Computed values

- diamond cubic Si, Y in an interstitial position, charge +1, spin 1, about C3v symmetry, nucleus: Si with 4 Si at 2.33 to 2.50 Å and 1 Y at 2.87 Å, 2.87 Å from the atom with the most spin, mean of 3 alike: DFT-HSE06 (remark: the ground state is unsure; the isotropic part lacks core polarization) isotropic part of the ²⁹Si hyperfine tensor -2.85 MHz, ²⁹Si anisotropic HFCC A_aniso (A∥ = A_iso + 2A_aniso) -4.96 MHz